crystal  case  method  remark  reaction energy of the ligand's uptake [eV]
α-AlF3(01-12) at its fivefold site  reaction Al(C2H5)2* + F* + C2H6(g) → Al(C2H5)3* + HF(g) at a top Al atom (originally bonded to 5 F), 1.92 nm² cell  ωB97M-V//r2SCAN+rVV10  not checked against measurements; a state may be metastable  2.55
amorphous-phase Al₂O₃, θ(F) = 7.2 nm⁻²  reaction Al(acac)2* + F* + Hacac(g) → Al(acac)3* + HF(g) at a top Al atom (originally bonded to 2 O and 2 F), cell area 1.11 nm²  rev-vdW-DF2//r2SCAN+rVV10  not checked against measurements; a state may be metastable; crowded by its periodic images; one patch of a glass that a learned potential made; the surface is metastable, as it has a lower form  0.40
amorphous-phase HfO₂, θ(F) = 6.7 nm⁻²  reaction Hf(CH3)3* + F* + Al(CH3)3(g) → Hf(CH3)4* + AlF(CH3)2(g) at a top Hf atom (originally bonded to 5 F and 1 O), cell area 1.19 nm²  rev-vdW-DF2//r2SCAN+rVV10  not checked against measurements; a state may be metastable; one patch of a glass that a learned potential made; the surface is metastable, as it has a lower form  1.17